Computed values

Calculations on a (211)-oriented double perovskite Ba2YbNbO6 surface with r²SCAN yield a surface formation energy of 1.34 J/m2.
With anisotropic Eliashberg theory in r²SCAN, we obtain for Pt7 Sn2 Tm1 (space group I4/mmm) an anisotropic Eliashberg T_c (r2SCAN) of 0.0 K.
With r²SCANh, we obtain for Cd2 Mg1 S3 (space group Cmc2_1) a calculated E_g of 3.01 eV.
Calculations on Ag1 In1 Te3 Zn1 (space group Cm) with AMSET without the carriers' screening of phonons (r²SCAN's bands fitted to HSE06's, with spin-orbit coupling) yield an AMSET electron drift mobility at T = 600 K of 381 cm2/V·s, a Seebeck coefficient calculated with AMSET at 600 K and an electron concentration of 10¹⁹ cm⁻³ of -128 μV/K, an electron drift mobility along the second-best axis at T = 600 K from AMSET of 388 cm2/V·s, a polar optical phonon scattering rate of electrons in the pure crystal at 600 K of 36.1 per ps, a relative contribution of polar optical phonons to electron scattering in the pure crystal at 600 K of 94 % and an AMSET n-type conductivity at 600 K for n = 10¹⁹ cm⁻³ of 357 S/cm.